First-principles data

compound, symmetry, functional, remark, result
NbW₈, #139, OFR2, -, electronic density of states near the Fermi level (within about 0.2 eV) 0.411 states/eV per atom
SrLi₂Cu, #63, DFT-HSE06, doubtful, electronic density of states near the Fermi level (within about 0.2 eV) 0.462 states/eV per atom
Ta₄Mn, #87, OFR2, -, electronic density of states near the Fermi level (within about 0.2 eV) 0.838 states/eV per atom
Pd₃Fe₇, #12, DFT-PBEsol, -, electronic density of states near the Fermi level (within about 0.2 eV) 0.915 states/eV per atom; degree of spin polarisation around E_F -63.41 %; largest local spin magnetic moment μ_spin 2.749 μB